1. oxygen vacancy near the a-HfO2/a-Al2O3 interface, at a depth of 0.5 Å in amorphous Al2O3 from interface 2, with 2 Al and 1 Hf nearest neighbors: r²SCAN (remark: one site in one model; shallow levels aren't counted; a nearby site is lower; a lower state of another sort isn't counted; a lower structure may be missing) stable charge state at the VBM of amorphous HfO2 2 e, defect charge state with the Fermi level at the conduction band edge of amorphous HfO2 -2 e
2. hydrogen interstitial close to the amorphous HfO2/amorphous SiO2 interface, distance to interface 2 = 0.7 Å, in a-SiO2, CN(O) = 1 at q = +1, CN(Hf) = 1 at q = -1: HISS (remark: one site in one model; shallow levels aren't counted; its depth differs with its charge) stable charge state at the VBM of amorphous HfO2 1 e, defect charge state with the Fermi level at the conduction band edge of amorphous HfO2 -1 e